Simulation summary

zinc selenide (space group #216), coherent (111) twin boundary, rotation-type twin, compressed by 3% perpendicular to the fault plane, constant-stress enthalpy including the work term
functional: LDA on r2SCAN geometries
remark: not checked against measurements
fault energy per unit area: 16.0 mJ/m²

gaseous Co(thd)3, thd: 2,2,6,6-tetramethyl-3,5-heptanedionato
functional: PBE0-D3(BJ)
magnitude of the dipole moment: 0.39 D
orbital energy of the HOMO: -6.27 eV
calculated energy difference between the LUMO and the HOMO: 5.23 eV
vibrational zero-point energy: 2235.7 kJ/mol
S°_298: 1077 J/(mol K)
harmonic vibrational frequency of the most intense IR band: 1642 1/cm

attack of HF<sub>2</sub>⁻ in water that cleaves the Si–N bond at the Si(NH<sub>2</sub>)-NH corner of a Si<sub>4</sub>(NH)<sub>6</sub> cage (a model of silicon nitride with the other corners H-capped), with 3 extra explicit water molecules and 1 M etchant, via an associative route
functional: ωB97M-V/C-PCM//B3LYP-D4
remark: this method missed its lab check; the change with temperature is unreliable; ωB97M-V's Si-N barriers are far below those from measured etch rates
per-bond log10 TST rate (rate in s⁻¹) for 1 M etchant at T = 80 °C: 2.4

ZrO<sub>2</sub>:Er (Pca2₁, 12.5% cation-site substitution, 3.12% of O sites vacant for charge balance), cell and ions relaxed to zero stress, single Zr<sub>28</sub>Er<sub>4</sub>O<sub>62</sub> SQS cell
functional: HSE
remark: not checked against measurements; a more distorted form of the stress-free polar phase is lower
average high-frequency dielectric constant ε<sub>∞</sub>: 4.51

self-trapped holes (a peroxide at charge +2) in amorphous Ga-Zn oxide (Ga:Zn = 5:1), on atoms within a few Å of an O site at the top of the valence band, originally bonded to Zn at 1.89 Å, Ga at 1.90 Å, Zn at 1.95 Å
functional: HSE
remark: a learned potential made the glass; not checked against measurements, and a related check on crystals missed; a single hole may be bound too weakly; one site in one model
effective Hubbard correlation energy U of the defect: -0.67 eV

the reaction CH3CH2I* → CH3CHI* + H* on Ru(0001)
functional: harmonic transition-state theory on r2SCAN+rVV10//rev-vdW-DF2
remark: the same calculation in rev-vdW-DF2 missed its lab check on barriers; only an estimate, as no saddle converged; further bonds break past the saddle
decadic logarithm of the forward rate coefficient in s⁻¹ at 200 °C: 0.0
decadic logarithm of the forward rate coefficient in s⁻¹ at 300 °C: 2.3
decadic logarithm of the forward rate coefficient in s⁻¹ at 400 °C: 3.9
log10 γ at 300 °C, γ = reaction probability per gas-surface collision: -0.2

α-quartz silica (space group #154), Mg dopant on a Si site (Mg<sub>Si</sub>), spin-polarized, total moment 1 μB at charge state -1 and 0 μB at charge state -2
functional: HSE
remark: such barriers missed their lab check, and real ones can be far lower
classical electron capture barrier at charge -1 from the configuration coordinate diagram: 1.85 eV

B-tantalum pentoxide, Na interstitial (Na<sub>i</sub>)
functional: r2SCAN with HSE06 band edges
remark: a lower state may be missing
ZPL (h⁺ capture at q = 0): 4.53 eV
relaxation energy for hole capture in charge state 0: 1.23 eV
mean energy of the phonons coupled to hole capture by a centre of charge 0: 100 meV
HR factor S, lower limit (h⁺ capture, charge state 0): 12.3
classical barrier ΔE<sub>b</sub> for non-radiative hole capture in the 0 charge state: 2.21 eV
FWHM at 300 K of the luminescence from hole capture by a centre of charge 0: 0.84 eV

Si<sub>32</sub>C<sub>16</sub>O<sub>48</sub>H<sub>32</sub> supercell representing OSG (SiCOH) with one CH<sub>2</sub> bridge per three oxygen bridges, one Xe atom, at rest in the lowest-energy site of one cell, centered 3.41 Å from the nearest atom of the pristine glass, shortest contact Xe–H 3.42 Å
functional: r2SCAN+rVV10
remark: the glass is a bond-switching model
highest harmonic frequency of the guest (host atoms fixed): 30 1/cm
harmonic wavenumber ν̃ of the 2nd highest guest mode in a rigid glass matrix: 20 1/cm
3rd highest harmonic eigenfrequency of the guest with the glass immobilised: 10 1/cm

reaction Mo(EtCp)* + O* → Mo(cyclo[C(CHCH3)CHCHCHCH])* + OH* on Mo(110)
functional: RPBE//rev-vdW-DF2
remark: the barrier may be too low, as DFT didn't follow the whole path
reaction barrier referenced to the separately adsorbed reactants: 1.44 eV

Nb-doped W(110) (one substitutional dopant, site 2.2 Å below the surface)
functional: rev-vdW-DF2
Δz of Nb from the topmost clean-surface atoms (positive outward): -2.17 Å
off-center displacement of Nb: 0.00 Å
Nb–W nearest-neighbour distance: 2.71 Å
QTAIM charge of Nb: 0.70 e
largest shift in a host atom's position: 0.03 Å

diamond (carbon), substitutional Au atom (Au<sub>C</sub>)
functional: DD-RSH-CAM
ZPL (h⁺ capture at q = -1): 3.69 eV
relaxation energy for hole capture in charge state -1: 0.20 eV
mean energy of the phonons coupled to hole capture by a centre of charge -1: 94 meV
classical barrier ΔE<sub>b</sub> for non-radiative hole capture in the -1 charge state: 15.06 eV
vertical emission energy for radiative hole capture by the -1 state: 3.49 eV
FWHM at 300 K of the luminescence from hole capture by a centre of charge -1: 0.33 eV

gas-phase reaction InCl2 → InCl + Cl
functional: ωB97M(2)//PBE0-D3(BJ)
remark: not checked against measurements
bond strength as the dissociation enthalpy at T = 298 K: 179.6 kJ/mol

L10 silver antimony telluride, structure optimized with r2SCAN
functional: PBEsol + Boltzmann transport with a constant mean free path
remark: the same calculation in r2SCAN missed its lab check; without dispersion, so weakly bound layers or chains may lie too far apart; the lattice has imaginary phonons at 295 K in one or more functionals; the mean Hall coefficient's sign depends on the scattering that is assumed; may not be converged
low-field Hall coefficient R<sub>0</sub> for H ∥ a at T = 295 K: 2.53 ×10⁻¹⁰ m³/C
initial slope dρ_H/dB of the ordinary Hall resistivity at 295 K for B ∥ c (negative if electron-like): 0.497 ×10⁻¹⁰ m³/C
ordinary R<sub>H</sub> at 295 K (low-field limit, directional average, negative if electron-like): 1.85 ×10⁻¹⁰ m³/C

elementary step Al(CH₃CH(CH₃)O)Cl₂* → AlCl₂* + CH₃CH(CH₃)O* over γ-TiAl(110) with Al termination
functional: r2SCAN+rVV10//rev-vdW-DF2
remark: the same calculation in rev-vdW-DF2 missed its lab check; the slab's lower magnetic state isn't used
activation energy from the adsorbed reactant: 0.97 eV
E<sub>a</sub>,app (from the gas-phase reactant): -1.83 eV

WO3 (space group P21/c), Al on W's site
functional: r2SCAN with HSE06 band edges
remark: a charge may not be stable; the host's gap is unsure; the carriers probably lie mostly on the host's atoms
(2+/+) thermodynamic transition level above the valence band edge: 1.22 eV
(2+/+) thermodynamic transition level below the conduction band edge: 1.88 eV
(+/0) thermodynamic transition level above the valence band edge: 1.26 eV
(+/0) thermodynamic transition level below the conduction band edge: 1.84 eV

dissociation of adsorbed PF into adsorbed F and P on Co/Si-terminated CoSi(100)
functional: harmonic transition-state theory on RPBE//rev-vdW-DF2
decadic logarithm of the forward rate coefficient in s⁻¹ at 200 °C: 9.3
decadic logarithm of the forward rate coefficient in s⁻¹ at 300 °C: 9.9
decadic logarithm of the forward rate coefficient in s⁻¹ at 400 °C: 10.3
log10(k<sub>rev</sub>/s⁻¹) at 300 °C, per site at unit coverages: 1.4

chlorinated monoclinic HfO2(-111), with 9.2 Cl per nm², reaction Hf(NMe3)2* + 4 Cl* → Hf vacancy + HfCl4(NMe3)2(g) at a top Hf atom (originally bonded to 4 O and 3 Cl), 1.31 nm² cell
functional: HSE06-D3(BJ)//r2SCAN+rVV10
remark: not checked against measurements; a state may be metastable; includes the strain of a crowded layer; may include a rearrangement of the surface
E<sub>des</sub>(etch product): 1.88 eV

single gas-phase pair of neutral Tl and Bi atoms, state: lowest found, energy reference: free atoms
functional: scalar-relativistic PBE0
remark: not checked against measurements; lacks spin-orbit coupling, which matters here
pair interaction energy at an interatomic distance of 1.2 Å: 181.7 eV
pair interaction energy at an interatomic distance of 1.3 Å: 117.6 eV
pair interaction energy at an interatomic distance of 1.4 Å: 76.59 eV
pair interaction energy at an interatomic distance of 1.5 Å: 50.00 eV
pair interaction energy at an interatomic distance of 1.6 Å: 32.62 eV
pair interaction energy at an interatomic distance of 1.8 Å: 13.58 eV

an isolated pair of neutral Ge and I atoms, lowest electronic state found, relative to the separate atoms
functional: scalar-relativistic ωB97M-V
remark: not checked against measurements
pair interaction energy at an interatomic distance of 2.2 Å: -2.177 eV

amorphous Si3N4 with 4.3 NH2 and 4.3 NH per nm², reaction N-H* + Ru(EtCp)2 → N-Ru(EtCp)* + EtCpH (Ru(EtCp)2 = bis(ethylcyclopentadienyl)ruthenium) at a full inhibitor layer of pivalic acid (bound by tBuCOOH + NH2* → C5H9O2* + NH3; 3.4 per nm²), less one molecule per cell,, 1.16 nm² cell
functional: r2SCAN+rVV10
remark: one patch of a glass that a learned potential made; the slab has a lower form
transition-state H–C distance (reacting atoms): 1.30 Å
transition-state Ru–N distance (reacting atoms): 2.31 Å
transition-state N–H distance (reacting atoms): 1.38 Å
shortest reacting Ru–C bond distance in the transition-state structure, of 5: 2.16 Å
maximum reacting Ru-C separation at the transition state among 5: 2.87 Å

gaseous trichloro(methyl)silane (SiMeCl3), Si atom (bonded to C and 3 Cl), isolated, in vacuum
functional: r2SCAN on r2SCAN+rVV10 geometries
Bader charge on Si in the ground state: 2.86 e
final-state Bader charge of Si, including the core-hole charge: 2.19 e

monoclinic gallium oxide, C dopant on an O site neighboring a N dopant on an O site (C<sub>O</sub>–N<sub>O</sub>), q = +3, 3-fold coordinated O site, host O–Ga bond lengths 1.84–1.94 Å
functional: r²SCAN
Bader charge on a single O atom at 3.1 Å from the defect centre: -1.28 e
Bader charge on a single O atom at 3.4 Å from the defect centre: -1.30 e
Bader charge on a single Ga atom at 3.4 Å from the defect centre: 1.97 e
Bader charge on a single O atom at 3.5 Å from the defect centre: -1.29 e
Bader charge on a single Ga atom at 3.6 Å from the defect centre: 1.94 e
Bader charge on a single O atom at 3.6 Å from the defect centre: -1.29 e

polar orthorhombic (Pca21) ZrO2 with Ba on 3.12% of the cation sites and compensating vacancies on 1.56% of the O sites, (001) film at -1% biaxial strain, one quasi-random Zr31BaO63 cell, lowest unconstrained path found for polarization reversal in 32 formula units
functional: r2SCAN+rVV10
transition-state volume per cation: 33.79 Å³
calculated E<sub>gap</sub> (at the transition state): 4.23 eV